Calculated properties

* rhombohedral ordered Sn0.25Si0.75 in No. 160, (11-20)-oriented surface, 6.1 Å film, hydrogen-capped: GGA-PBEsol electron affinity (EA) 3.27 eV
* trigonal PdTeSe in No. 156, (11-20)-oriented surface, 7.9 Å film: GGA-PBEsol E_surf 0.83 J m-2